Computed values

formula & symmetry & system & functional & remark & result \\
\hline
ZrPt$_{8}$ & I4/mmm, No. 139 & - & SevenNet-0 (machine-learned potential) & - & formation energy -0.47 eV atom⁻¹ \\
Cu$_{3}$Pt$_{2}$Ag$_{4}$ & Fmm2, No. 42 & - & PBEsol & - & DOS within ~0.4 eV of E$_{F}$ 0.366 states/eV per atom; formation energy referenced to the I4/mmm phases of Pt$_{5}$Ag$_{4}$ and Cu$_{5}$Ag$_{4}$ -38.64 meV per atom \\
Zr8Ga4CN3 & P-3m1 & neutral Zr vacancy (site 4 of 4), 48-atom cell, from the pure elements & r²SCAN & - & formation enthalpy 3.52 eV \\
Ba2HfZrO6 & Fm-3m & neutral Hf interstitial, 40-atom cell & PBEsol & doubtful: the moment doesn't fit the electron count, so bands are partly filled on this k-mesh & total spin moment m$_{s}$ of the cell 1.778 μ_B; max. atomic spin moment m$_{s}$ 0.726 μ_B \\
MgMnVP$_{2}$O$_{8}$F$_{2}$ & P$\bar{1}$, No. 2 & - & r²SCAN & - & lattice parameter a 5.119 Å; b-axis length 5.392 Å; cell length c 7.214 Å \\
RuSbAs(100) & P2$_{1}$/c, No. 14 & 10.8 Å thick film & HISS+SOC & - & calculated E$_{g}$ 0.00 eV \\
Ti$_{4}$SnBiN$_{2}$ & P$\bar{6}$m2, No. 187 & substitutional iron impurity at the bismuth site, 1 of 4 replaced & r²SCAN & - & lattice parameter a 3.169 Å; cell length c 13.44 Å; mean distance between the dopant and its 12 nearest neighbours 3.048 Å; atomic volume change ΔΩ/Ω$_{0}$ -2.542 % \\
Ti$_{6}$Bi$_{2}$N(0001) & P$\bar{3}$m1, No. 164 & 14.4 Å thick film & PBEsol & - & surface energy σ 1.58 J m⁻² \\
CaPd$_{2}$Au$_{4}$(101) & I4/mmm, No. 139 & 4.2 Å thick film & r2SCAN+SOC & doubtful: it includes the strain energy of another functional's geometry & surface energy σ 1.28 J m⁻² \\
Ca$_{2}$Zn$_{7}$In & P$\bar{4}$m2, No. 115 & substitutional nickel impurity at the zinc site (site 3 of 5), dopant: Ni, 3.57% & LDA & - & DOS within ~0.4 eV of E$_{F}$ 0.472 states/eV per atom \\
VPt$_{3}$(0001) & P6$_{3}$/mmc, No. 194 & 4.5 Å thick film & AM05 & - & E$_{vac}$ − E$_{F}$ 5.47 eV \\
Pt3Cu2 & P4/m & (110) surface, 4.3 Å film & r²SCAN & - & calculated E$_{g}$ 0.00 eV \\
Y$_{3}$ScC$_{2}$Se$_{2}$(11$\bar{2}$0) & P3m1, No. 156 & 5.5 Å thick film & PBEsol & - & VBM depth below vacuum 3.55 eV \\
GaAl$_{4}$AsSb$_{4}$(100) & Imm2, No. 44 & 4.3 Å thick film & PBEsol & - & surface energy σ 0.53 J m⁻² \\
IrAg2Zn8 & Immm & - & r2SCAN+SOC & - & DOS within ~0.4 eV of E$_{F}$ 0.245 states/eV per atom \\
ScPd5S & P4/mmm & neutral S interstitial, 28-atom cell & PBEsol & - & DOS within ~0.4 eV of E$_{F}$ 0.418 states/eV per atom \\
BaY$_{3}$Ru & Pmma, No. 51 & - & BEEF-vdW & doubtful: it includes the strain energy of another functional's geometry & formation energy -0.15 eV atom⁻¹ \\
cubic Ba2TiMoO6 (barium titanium molybdenum oxide) & Fm-3m & - & PBEsol & doubtful & DOS within ~0.4 eV of E$_{F}$ 0.388 states/eV per atom \\
CaCuBi & P4/nmm & - & r²SCAN & - & lattice parameter a 4.579 Å; cell length c 6.976 Å \\
WRh & - & thin (110)-oriented layer, ~8 Å slab cut parallel to the {100} planes of the cubic parent structure & WC & - & DOS within ~0.2 eV of E$_{F}$ 0.983 states/eV per atom \\
Hf$_{7}$TiC$_{8}$ & P4/mmm, No. 123 & - & AM05 & - & DOS within ~0.4 eV of E$_{F}$ 0.150 states/eV per atom \\
Mg2ScZn & P4mm & neutral Zn-on-Mg antisite (12-fold site), 32-atom cell & PBEsol & - & DOS within ~0.4 eV of E$_{F}$ 0.679 states/eV per atom \\
YAlGeO$_{5}$ & Pbam, No. 55 & substitutional indium impurity at the germanium site, 1 of 4 replaced & r²SCAN & - & calculated max. energy gap near E$_{F}$ 4.202 eV; calculated electronic gap between occupied and empty levels 0.000 eV \\
KAl$_{2}$NbO$_{6}$(001) & C2/c, No. 15 & 11.3 Å thick film & LDA & - & VBM depth below vacuum 6.05 eV \\